rVV10 gives alpha-tetrathiafulvalene (C6H4S4) (remark: doubtful) a CBM effective mass of 1.48 m_0.
mBJ predicts that Li4Sr4As3P (Pm) (at 1 GPa) has a CBM effective mass of 0.51 m_0.
PBEsol predicts that Au3NO3Se (R3c) (remark: doubtful) has a CBM effective mass of 0.78 m_0.
r2SCAN+rVV10 predicts that C2H8CaN2O4Te2 (P21/c) (at p = 8 GPa) has a CBM effective mass of 1.84 m_0.